Crystal & Space group & System & Functional & Remark & Result & measured \\
\hline
Zn$_2$Cd$_3$Mg$_3$S$_8$ & P$\bar{4}$ & neutral zinc self-interstitial, 32-atom cell, from the pure elements & r2SCAN & - & E$_{form}$ 2.91 eV & - \\
ZrPd14Au & P4/mmm & - & r2SCAN & - & a 5.590 angstrom; unit-cell edge length c 7.862 angstrom & - \\
hexagonal InGaO3 & P63/mmc & Te substituting for Ga, 12.5% Te & DD-RSH-CAM & doubtful: the k-mesh, or the interpolation on it, may be too coarse & calculated largest energy gap near the Fermi level 2.493 eV; net spin magnetisation per cell 0.500 μ_B; largest local spin magnetic moment μ$_{spin}$ 0.216 μ_B & undoped InGaO3 (β-Ga2O3 type, C2/m): band gap 3.3 eV (approximate) \\
InTi$_4$C$_2$P & P$\bar{6}$m2 & (11$\bar{2}$0) face, 6.2 Å film & r2SCAN & - & DOS near E$_F$ (about ±0.2 eV) 0.611 states/eV per atom & - \\
SnZnCu$_2$S$_4$ & I$\bar{4}$2m & lead substitutional on copper, 1 in 10 & HSE06 & - & calculated largest energy gap near the Fermi level 1.016 eV; calculated energy gap between occupied and unoccupied states 0.000 eV & - \\
KAsS$_3$ & P2$_1$ & - & r2SCAN & - & a 4.629 angstrom; length of lattice vector b 7.671 angstrom; unit-cell edge length c 7.745 angstrom & - \\
Al$_2$CuNiRu$_2$ & P4mm & neutral nickel-on-copper antisite defect, 24-atom cell, from the pure elements & rVV10 & doubtful: it includes the strain energy of another functional's geometry & E$_{form}$ -0.18 eV & - \\
Mo$_4$NbSSe$_9$ & - & neutral niobium-on-molybdenum antisite defect (next to 6 Se) in a sheet, 30-atom cell & r2SCAN+SOC & doubtful & electron work function 5.63 eV & - \\
Zn$_4$CdMgO$_6$ & C2/m & (100) face, 19.5 Å film & HSE06 & - & calculated E$_{gap}$ 2.35 eV & - \\
Ga2S3 & Cm & (010) surface, 5.5 Å film & HSE06 & doubtful: it includes the strain energy of another functional's geometry & specific surface energy 0.43 J/m^2 & - \\
Ti6CoCu5 & C2/m & (001) surface, 12.6 Å film & r2SCAN & doubtful & specific surface energy 1.83 J/m^2 & - \\
hexagonal YH$_3$O$_3$ & - & - & PBEsol & - & ΔE$_f$ -2.04 eV atom⁻¹ & formation enthalpy -1435 kJ/mol (298 K) \\
BiInSb2Se6 & Cm & sheet, 1 layer & rVV10 & - & cleaving energy 0.41 J/m^2 & - \\
MgRa$_2$F$_6$ & I4/mmm & - & HSE06 & - & calculated largest energy gap near the Fermi level 8.499 eV; calculated energy gap between occupied and unoccupied states 8.499 eV & - \\
SrCeN2 & R-3m & (10-10) surface, 10.4 Å film & r2SCAN & - & specific surface energy 1.92 J/m^2 & - \\
Al$_5$Ni$_4$Ru & P4/m & neutral ruthenium-on-nickel antisite defect, 30-atom cell & HSE06 & - & DOS near E$_F$ (about ±0.4 eV) 0.317 states/eV per atom & - \\